## Y2ZnMnO6 in C2/m, monoclinic, neutral interstitial O (O_i), 40-atom cell, from the pure elements
HSE06 results
remark: doubtful: it includes the strain energy of another functional's geometry
defect formation energy: 3.64 eV

## Sr2MgAu4Si3 in P-4m2, tetragonal, neutral interstitial Au (Au_i), 40-atom cell, from the pure elements
PBEsol results
defect formation energy: 1.37 eV

## HfSn2S3Se3, neutral Sn on the S site (Sn_S) (next to 3 Sn) in a sheet, 27-atom cell, from the pure elements
SevenNet-l3i5 (machine-learned potential) results
defect formation energy: 0.77 eV

## Zr3AlO in Cmcm, orthorhombic, neutral O vacancy (V_O), 30-atom cell, from the pure elements
PBEsol results
defect formation energy: 6.01 eV